DFT results

r²SCAN+rVV10 gives AlGaPAs (space group R3m) (remark: doubtful: the cell and its end members may not have kept one structure) an energy of mixing from Al2PAs and Ga2PAs in the R3m structure of 11.53 meV/atom.